## regular Zn-O bond near the a-Al2O3/a-InGaZn4O7 interface, 0.2 Å into the amorphous Al2O3 from interface 1, total charge 0, reaction: among the atoms of Zn-O + HF, a step that breaks Zn-O, O-H, O-Al, Al-O, Al-O, Al-O, Al-O and F-H and forms Ga-O, O-Al, O-Al, O-Al, Al-O, Al-F, Al-O, Al-O, Al-O, Al-F, Al-O and O-H
RPBE results
remark: one path at one site in one model; a more direct path may be much lower; an end point may not be fully relaxed; more than one step, with one saddle converged; the path dips below its start; not checked against measurements
forward barrier: 0.26 eV

## methylated amorphous SiO2 with 2.8 × 10¹⁴ Si-CH3/cm² and 1.4 × 10¹⁴ OH/cm² (SiOCH model), reaction O-H* + SiMe2(NMe2)2 → O-SiMe2(NMe2)* + HNMe2 (SiMe2(NMe2)2 = bis(dimethylamino)dimethylsilane), 1.45 nm² slab cell, gas phase at 10 Pa
transition-state theory on r2SCAN+rVV10 results
remark: this method missed its lab check on sticking probabilities; one patch of a glass that a learned potential made; the slab may have a lower form
log10 of the net rate per site in s⁻¹, ignoring competing reactions (150 °C): -0.7
log10 of the net rate per site in s⁻¹, ignoring competing reactions (250 °C): -1.2
log10 of the net rate per site in s⁻¹, ignoring competing reactions (350 °C): -1.5
log10 of the net rate per site in s⁻¹, ignoring competing reactions (450 °C): -1.7

## a regular Si-N bond near the interface of nitrided SiO2 on Si(001), 1.5 Å into the amorphous SiO2 from interface 1, total charge 0, reaction: Si-N + H2 → Si-H + H-N
DFT-r2SCAN results
remark: one path at one site in one model; may include a change elsewhere in the stack; not checked against measurements
reverse barrier: 1.79 eV

## β-trisilicon tetranitride (P63/m), Si on the N site next to the O interstitial, charge 0, spin 1/2, on the N site with 3 Si at a mean 1.74 Å, about C1 symmetry, nucleus: N with 3 Si at 1.72 to 1.75 Å, 3.33 Å from the atom with the most spin
DD-PBE0 on HSE06 geometries results
remark: this charge is never the stable one
isotropic ¹⁴N hyperfine coupling a: 3.62 MHz
axial ¹⁴N hyperfine coupling b (A∥ = a + 2b): 1.19 MHz
quadrupole coupling eQVzz/h of ¹⁴N: -2.30 MHz
net spin on the atom (in its Voronoi cell): 0.031 electrons

## a-Al2O3 slab with 7.2 surface OH per nm², reaction O-H* + Si2H6 → O-SiH2(SiH3)* + H2, 1.11 nm² surface unit cell
r2SCAN+rVV10 results
remark: this method missed its lab check on barriers; includes a surface proton's move; one patch of a glass that a learned potential made; the slab has a lower form
activation barrier (from the adsorbed state): 1.06 eV

## Ru(0001) with adsorbed BH2F
rev-vdW-DF2 results
remark: this method missed its lab check on binding energies; a bond is so stretched that an adsorbate may be little more than its pieces
harmonic free energy of adsorption at 10 Pa (200 °C): -1.11 eV
harmonic free energy of adsorption at 10 Pa (300 °C): -0.88 eV
harmonic free energy of adsorption at 10 Pa (400 °C): -0.64 eV

## bare InAs(110) surface, surface In atom (bonded to 3 As; 0.7 Å below the surface's top heavy atom; one of 6 alike)
PBEsol ΔSCF on r2SCAN+rVV10 geometries results
core-level In 3d5/2 binding-energy shift (relative to the substrate's own line): 0.29 eV

## electron-impact fragmentation of ZnCl(NSi2H6) gas into the cation Zn(NSi2H6)⁺ and the atomic anion Cl⁻
PBE0-D3(BJ)//ωB97X-D3(BJ) results
remark: not checked against measurements
thermochemical threshold energy at 0 K: 9.12 eV

## hydroxylated monoclinic ZrO2(-111), with 4.5 bridging OH per nm², N atom (in C6H4N3; bonded to N and C, and to Zr of the surface) of reacted benzotriazole (split into C6H4N3 (on Zr) and H (on O)), coverage 0.75 per nm²
PBEsol ΔSCF on r2SCAN+rVV10 geometries results
remark: not checked against measurements; other products may be lower
core-level N 1s binding-energy shift (relative to N bonded to N and C in gaseous benzotriazole): -1.03 eV

## gas-phase reaction PdI → Pd + I
a collision-limit estimate on ωB97M(2)//PBE0-D3(BJ) results
remark: not checked against measurements
log10 of an upper bound on the high-pressure rate constant in s⁻¹ (200 °C): -7.2
log10 of an upper bound on the high-pressure rate constant in s⁻¹ (300 °C): -3.5
log10 of an upper bound on the high-pressure rate constant in s⁻¹ (400 °C): -1.0

## initially bare Ir(111), after adsorbing 3.9 F per nm², 0.76 nm² cell
rev-vdW-DF2//r2SCAN+rVV10 results
remark: r2SCAN+rVV10 missed its lab check on level shifts
work function: 6.86 eV
change in work function from the unmodified surface: 1.09 eV

## diamond cubic elemental silicon, substitutional vanadium impurity, charge 0, spin 1/2, about D2d symmetry, nucleus: Si with 3 Si at 2.35 Å and 1 V at 2.45 Å, 2.45 Å from the atom with the most spin, mean of 4 alike
DFT-HSE06 results
remark: the ground state is unsure; sensitive to the k-mesh
net spin on the atom (in its Voronoi cell): -0.102 electrons
net s spin on the atom (in its PAW sphere): -0.011 electrons
net p spin on the atom (in its PAW sphere): -0.051 electrons
net d spin on the atom (in its PAW sphere): 0.004 electrons

## TiO2(110) (rutile, clean surface), C atom (in C2H6N; bonded to 3 H and N; one of 2 alike) of the adsorbed product of the step SiMe3(NMe2) → SiMe3* + NMe2*, adsorbed at a surface density of 0.87 × 10¹⁴ per cm²
r2SCAN on r2SCAN+rVV10 geometries results
remark: the product may have lower forms
Bader charge of C (ground state): 0.35 e
Bader charge of C (with the core hole, counting its charge): -0.76 e
adsorbate's gain of Bader electrons with the core hole (which overstates the charge transfer): 0.25

## gaseous GaMe2(tBu), name: (tert-butyl)dimethylgallium
PBE0-D3(BJ)//ωB97X-D3(BJ) results
remark: not checked against measurements
adiabatic ionization energy: 7.33 eV

## near-interfacial H_i defect in an a-HfO2/a-InGaZnO4 stack, host a-InGaZnO4, depth from interface 2: 1.0 Å, bonded neighbors: 1 O at q = +1, 1 Hf and 2 Zn at q = -1
TASK results
remark: one site in one model; one charge is only metastable; the same calculation in HSE06 missed its lab check
transition level above valence band of amorphous InGaZnO4 (+1/-1): 3.40 eV

## the reaction CH3CH2CH* → CH3CH2C* + H* on Al/Sc-terminated Al3Sc(111)
harmonic transition-state theory on r2SCAN+rVV10//rev-vdW-DF2 results
remark: the same calculation in rev-vdW-DF2 missed its lab check on barriers
log10 of the forward rate constant in s⁻¹ (200 °C): -0.2
log10 of the forward rate constant in s⁻¹ (300 °C): 2.3
log10 of the forward rate constant in s⁻¹ (400 °C): 4.0
log10 of the backward rate constant in s⁻¹ (300 °C, per site at unit coverages): 6.8

## gaseous Sb(NH2)2, name: diamidoantimony
ωB97M-V//ωB97X-D3(BJ) results
Sb 5p share of the orbital emptied by vertical ionization: 79 %
N 2p share of the orbital emptied by vertical ionization: 16 %
root-mean-square radius of the orbital emptied by vertical ionization: 1.8 Å

## 4H-carborundum (P63mc), P substitutional on C next to the N interstitial, minimum-energy configuration at every charge state
DD-r2SCAN results
remark: not checked against measurements
relaxation volume (charge 0): 21.5 Å³
slope of the formation energy with tensile biaxial strain in the (001) plane (charge 0): -680 meV/%
slope of the formation energy with tensile strain under uniaxial stress along [100] (charge 0, minimum over orientations): -356 meV/%
slope of the formation energy with tensile strain under uniaxial stress along [100] (charge 0, maximum over orientations): -149 meV/%

## single P-for-Nb substitution 0.7 Å under the terminating Si plane of NbSi2(10-12), phosphorus relaxes away from the ideal site
r2SCAN+rVV10 on rescaled rev-vdW-DF2 geometries results
remark: the same calculation in rev-vdW-DF2 missed its lab check on pure metals
substitution energy (P taken from gaseous PH3 minus 3/2 H2, Nb returned to solid Nb): 1.73 eV

## the gas-phase reaction SbCl3(OH2) → SbCl3 + H2O
a collision-limit estimate on ωB97M-V//PBE0-D3(BJ) results
remark: not checked against measurements; a ligand is only loosely held
log10 of an upper bound on the high-pressure rate constant in s⁻¹ (200 °C): 12.9

## pristine W(110), reaction Zr(NMe2)4 → Zr(NMe2)3* + NMe2* (Zr(NMe2)4 = tetrakis(dimethylamido)zirconium) at a full inhibitor layer of acetic acid (bound by AcOH → C2H3O2* + ½ H2; 7.4 per nm²), 1.48 nm² slab cell, gas phase at 10 Pa
transition-state theory on rev-vdW-DF2//r2SCAN+rVV10 results
remark: not checked against measurements; from a constrained structure, not a true saddle; the inhibitors move aside, over an unknown barrier; with estimated vibrations
log10 of the rate constant of the reaction from the adsorbed state in s⁻¹ (250 °C): -53.0

## wurtzite zinc(II) oxide (P63mc), Ni–vacancy pair moving on the Zn sublattice, path: the lowest for long-range travel within one plane, charge -2
DFT-HSE06 results
remark: a rival form or path lies close; the supercell may bias an open shell's anisotropy; not checked against measurements
lowest principal value of the saddle's elastic dipole less the ground state's orientation average (positive if it expands the crystal): -10.3 eV
middle principal value of the saddle's elastic dipole less the ground state's orientation average (positive if it expands the crystal): -4.4 eV
highest principal value of the saddle's elastic dipole less the ground state's orientation average (positive if it expands the crystal): -1.0 eV

## second transition state for Si–N bond breaking in aqueous silicon nitride etching by H2O with the aid of H3PO4 (cluster model SiF3-NH2), 3 further explicit waters, etchant at 1 mol/L, associative path; at this point: 2 H transfers
B3LYP-D4/C-PCM results
Si-N distance (bond to the leaving group): 1.748 Å
magnitude of the imaginary frequency: 664 cm-1

## amorphous In-Ga-Zn-O (In:Ga:Zn = 1:1:4), O atom (bonded to 2 In and 2 Zn; 3.45 Å from the defect) at interstitial H (charge +1; as a hydroxyl; nearest metals Ga at 2.4 Å, Zn at 2.6 Å, In at 2.6 Å, Ga at 3.1 Å and Ga at 3.5 Å)
HSE06 on r2SCAN geometries results
remark: such values missed their lab check; a learned potential made the glass
quadrupole coupling C_Q of ¹⁷O: 2.87 MHz

## solid Hf(C6H6NO)2(NMe2)2 (C6H6NO has SMILES Cc1cccc([O-])n1), molecular crystal, sp. gr. P-1, Z(primitive) = 2, assumed isotypic with the Ti analogue
rev-vdW-DF2 results
density: 1.801 g/cm³

## ionizing electron–BCl(OH)2 collision producing BCl(OH) + OH⁺ + 2e in the gas phase
r2SCAN-D4//ωB97X-D3(BJ) results
remark: not checked against measurements
thermochemical threshold energy at 0 K: 19.03 eV

## the reaction TiI4* → TiI3* + I* on Si-terminated C54-TiSi2(111) precovered with 17.6 Ti per nm², 1.36 nm² cell
harmonic transition-state theory on optB88-vdW//rev-vdW-DF2 results
remark: the same calculation in rev-vdW-DF2 missed its lab check on clean surfaces' barriers; may be too fast, as any rise to the separated fragments isn't counted
log10 of the reaction probability per collision from the gas (300 °C): 0.0

## WC-type WC (10-13) twin boundary
DFT-r2SCAN results
radius of the largest interstitial hole, to the nearest nucleus: 1.94 Å

## pristine Cu(111), reaction Ta(NMe2)5 → C10H29N5Ta* + H* (by C-H scission; Ta(NMe2)5 = pentakis(dimethylamido)tantalum) at a full inhibitor layer of butanethiol (bound by BuSH → C4H9S* + ½ H2; 6.1 per nm²), 1.48 nm² slab cell, gas phase at 10 Pa
transition-state theory on r2SCAN+rVV10 results
remark: not checked against measurements; a surface atom is drawn up, over an unknown barrier; from a constrained structure, not a true saddle; the final products' energy is unknown; with estimated vibrations
log10 of the net rate per site in s⁻¹, ignoring competing reactions (150 °C): -59.3
log10 of the net rate per site in s⁻¹, ignoring competing reactions (250 °C): -48.3
log10 of the net rate per site in s⁻¹, ignoring competing reactions (350 °C): -40.8

## a C dangling bond (backed by three Si) near the interface of SiO2 on the polar faces of 4H-SiC, 0.8 Å into the 4H-SiC from interface 2, the C face, (000-1), of 4H-SiC against SiO2, total charge 0, reaction: C-F + H2O → C-OH + HF
DFT-r2SCAN results
remark: one path at one site in one model; an end point may not be fully relaxed; the reactants have a lower arrangement; not checked against measurements
energy of the initial state relative to the neutral passivated site alone and H2O in the gas: -0.17 eV

## interstitial O2 in a-InGaZnO4 (cooling rate 3 K/ps), next to a cavity, relaxed structure at charge 0: triplet O2 bound to In through one O at 2.58 Å, second O not metal-bound
DD-PBE0 results
remark: a learned potential made the glass; not checked against measurements, and a related check on crystals missed; one site in one model
transition level below conduction band (0/-2): 1.23 eV
transition level below conduction band (0/-1): 1.38 eV
transition level below conduction band (-1/-2): 1.08 eV

## magnesia (Fm-3m), brittle cleavage parallel to the (311) crystallographic plane, cleaved between atomic layers 0.63 Å apart, one surface O-terminated and the other Mg-terminated
HSE06 on r2SCAN geometries results
remark: not checked against measurements; may depend on the slab's thickness; may be of another magnetic state
relaxed work of separation (both faces together, in the 1×1 cell): 7.02 J/m²